Simulation summary

[r2SCAN] a-In–Ga–Zn–O with cation ratio In:Ga:Zn = 3:2:1, In atom (bonded to 5 O at 2.07 to 2.30 Å) (the 2nd highest in coupling of 3 such), defect-free quenched configuration #3 (remark: such values missed their lab check, which had only other elements; a learned potential made the glass): ¹¹⁵In NMR quadrupolar coupling parameter C_Q = -164 MHz, EFG asymmetry parameter η = 0.81
[r2SCAN] wurtzite GaN in P63mc, Sn on Ga's site next to interstitial F, charge +1, C1 symmetry: shortest F–Ga bond length at the defect = 1.903 Å, total spin moment m_spin = 1 μB